DFT results

1. (101)-oriented alpha-cristobalite SiO₂ with 4.9 Q3 Si-OH surface sites per nm², band of the O-H stretch of weakly hydrogen-bonded OH bonded to Si (the lower in wavenumber of 2 such; one mode per cell) at the reacting site before the step O-HfCl3* + glycol → O-HfCl2(OCH2CH2OH)* + HCl (earlier: HfCl4 binds at O-H and loses Cl as HCl), 1.6 nm² surface cell: rev-vdW-DF2 mean internuclear distance r of the bonds taking part in the stretch 0.980 Å